| Crystal | Space group | System | Method | Remark | Result |
|---|---|---|---|---|---|
| YAl3O6 | R3 | - | HSE06 | - | computed band gap 6.84 eV |
| 1T-hafnium diselenide | - | - | optB88-vdW | - | shear modulus (Hill average) 22.85 GPa; Young's modulus (Hill average) 56.30 GPa; elastic constant C11 119.9 GPa; elastic constant C12 24.90 GPa; elastic constant C13 9.89 GPa |
| W3SiC4 | P-43m | - | LDA | - | density of states within about 0.2 eV of the Fermi level 0.514 states/eV per atom |
| WSSe | P-6m2 | +4.5% biaxial strain in the (0001) plane | PBE+D3(BJ) | - | energy relative to the unstrained cell 56.03 meV/atom; mean in-plane stress, positive in tension 10.19 GPa |
| WMoTe4 | - | 2D sheet, +1.6% biaxial strain in its plane | r2SCAN | doubtful: the k-points may have missed a band edge, or a crossing of bands | ionization energy 5.04 eV |
| InGaAl2P4 | P3m1 | +3% biaxial strain in the (0001) plane, other dimensions held | PET-OMat-S (machine-learned potential) | - | energy relative to the unstrained cell 20.88 meV/atom; mean in-plane stress, positive in tension 4.691 GPa |
| Mo2SbS2 | P2_1/m | -2% biaxial strain in the (001) plane | PBEsol | - | density of states within about 0.2 eV of the Fermi level 0.330 states/eV per atom; energy relative to the unstrained cell 9.503 meV/atom; mean in-plane stress, positive in tension -4.044 GPa |
| Na2O (sodium oxide) | Pnma | +1% uniaxial strain along [100] | r2SCAN | doubtful | hole mass (harmonic mean over directions) 1.299 m_e |
| TiPtTe4 | P2/m | - | PBE+D3(BJ) | - | density 8.190 g/cm³; mean distance to the nearest neighbour 2.723 Å; lattice constant a 5.820 Å; lattice constant b 3.912 Å; lattice constant c 6.708 Å; β of the conventional cell 90.48 ° |
| TaPtS4 | P2/m | - | PBE+D3(BJ) | - | volume 19.1 Å³/atom |
| AlGaSe3 | R32 | - | MACE-MPA-0 (machine-learned potential) | - | lowest optical phonon at the zone centre (negative if imaginary) 43.64 cm⁻¹ |
| ZrTiV2Co4Si4 | Pm | +1% biaxial strain in the (001) plane | PET-OMat-S (machine-learned potential) | - | energy relative to the unstrained cell 2.263 meV/atom; mean in-plane stress, positive in tension 2.756 GPa |